Calculated properties

We ran r²SCAN + SOC on BaSnO3 in Pnma and found that its valence spin splitting is 0.00 meV, its valence spin splitting coefficient α is 0.00 eV Å, its conduction spin splitting is 0.00 meV and its conduction spin splitting coefficient α is 0.00 eV Å. We ran r²SCAN + SOC on SiO2 in No. 74 and found that its valence spin splitting is 0.00 meV, its valence spin splitting coefficient α is 0.00 eV Å, its conduction spin splitting is 0.00 meV and its conduction spin splitting coefficient α is 0.00 eV Å. When CoP2 in No. 14 is calculated with r²SCAN + SOC, the valence spin splitting is 0.00 meV, the valence spin splitting coefficient α is 0.00 eV Å, the conduction spin splitting is 0.00 meV and the conduction spin splitting coefficient α is 0.00 eV Å. We ran r²SCAN + SOC on Tl2InGaTe4 in No. 121 and found that its valence spin splitting is 0.00 meV and its conduction spin splitting is 2 meV. When orthorhombic LaS2 is calculated with r²SCAN + SOC, the valence spin splitting is 0.00 meV, the valence spin splitting coefficient α is 0.00 eV Å, the conduction spin splitting is 0.00 meV and the conduction spin splitting coefficient α is 0.00 eV Å. When C12H13F3N2O5 in No. 1 is calculated with r²SCAN + SOC, the valence spin splitting is 0.00 meV and the conduction spin splitting is 0.00 meV. When AuAsS4 in P-1 is calculated with r²SCAN + SOC, the valence spin splitting is 0.00 meV, the valence spin splitting coefficient α is 0.00 eV Å, the conduction spin splitting is 0.00 meV and the conduction spin splitting coefficient α is 0.00 eV Å. When YBiOS2 in No. 129 is calculated with r²SCAN + SOC, the valence spin splitting is 0.00 meV, the valence spin splitting coefficient α is 0.00 eV Å, the conduction spin splitting is 0.00 meV and the conduction spin splitting coefficient α is 0.00 eV Å. We ran r²SCAN + SOC on C12H8CdN8 in No. 15 and found that its valence spin splitting is 0.00 meV, its valence spin splitting coefficient α is 0.00 eV Å, its conduction spin splitting is 0.00 meV and its conduction spin splitting coefficient α is 0.00 eV Å. When C16H19N2Sb in No. 2 is calculated with r²SCAN + SOC, the valence spin splitting is 0.00 meV, the valence spin splitting coefficient α is 0.00 eV Å, the conduction spin splitting is 0.00 meV and the conduction spin splitting coefficient α is 0.00 eV Å. When CsKZrS3 in No. 15 is calculated with r²SCAN + SOC, the valence spin splitting is 0.00 meV, the valence spin splitting coefficient α is 0.00 eV Å, the conduction spin splitting is 0.00 meV and the conduction spin splitting coefficient α is 0.00 eV Å. When Ca2GeSe4 in Ama2 is calculated with r²SCAN + SOC, the valence spin splitting is 3 meV, the valence spin splitting coefficient α is 0.12 eV Å and the conduction spin splitting is 0.00 meV. When Rb2KTlF4 in No. 10 is calculated with r²SCAN + SOC, the valence spin splitting is 0.00 meV, the valence spin splitting coefficient α is 0.00 eV Å, the conduction spin splitting is 0.00 meV and the conduction spin splitting coefficient α is 0.00 eV Å. We ran r²SCAN + SOC on Ca3Lu4O9 in R3 and found that its valence spin splitting is 0.00 meV and its conduction spin splitting is 0.00 meV. When CsYS4 in No. 125 is calculated with r²SCAN + SOC, the valence spin splitting is 0.00 meV, the valence spin splitting coefficient α is 0.00 eV Å, the conduction spin splitting is 0.00 meV and the conduction spin splitting coefficient α is 0.00 eV Å. When CaZn7O8 in P3m1 is calculated with r²SCAN + SOC, the valence spin splitting is 0.00 meV and the conduction spin splitting is 0.00 meV. We ran r²SCAN + SOC on Na2BaSi2O6 in P21 and found that its valence spin splitting is 0.00 meV and its conduction spin splitting is 0.00 meV. When Zr(SO4)2 in No. 62 is calculated with r²SCAN + SOC, the valence spin splitting is 0.00 meV, the valence spin splitting coefficient α is 0.00 eV Å, the conduction spin splitting is 0.00 meV and the conduction spin splitting coefficient α is 0.00 eV Å. When C8H8Br2 in P21/c is calculated with r²SCAN + SOC, the valence spin splitting is 0.00 meV, the valence spin splitting coefficient α is 0.00 eV Å, the conduction spin splitting is 0.00 meV and the conduction spin splitting coefficient α is 0.00 eV Å. We ran r²SCAN + SOC on Ag3CoF6 in No. 71 and found that its valence spin splitting is 0.00 meV, its valence spin splitting coefficient α is 0.00 eV Å, its conduction spin splitting is 0.00 meV and its conduction spin splitting coefficient α is 0.00 eV Å. We ran r²SCAN + SOC on LuOBr in No. 166 and found that its valence spin splitting is 0.00 meV, its valence spin splitting coefficient α is 0.00 eV Å, its conduction spin splitting is 0.00 meV and its conduction spin splitting coefficient α is 0.00 eV Å. When Ti2O(AsO4)2·H2O in No. 5 is calculated with r²SCAN + SOC, the valence spin splitting is 0.00 meV and the conduction spin splitting is 22 meV. We ran r²SCAN + SOC on Li4Sr3Ge2N6 in No. 12 and found that its valence spin splitting is 0.00 meV, its valence spin splitting coefficient α is 0.00 eV Å, its conduction spin splitting is 0.00 meV and its conduction spin splitting coefficient α is 0.00 eV Å. We ran r²SCAN + SOC on Te4O9 in No. 148 and found that its valence spin splitting is 0.00 meV, its valence spin splitting coefficient α is 0.00 eV Å, its conduction spin splitting is 0.00 meV and its conduction spin splitting coefficient α is 0.00 eV Å.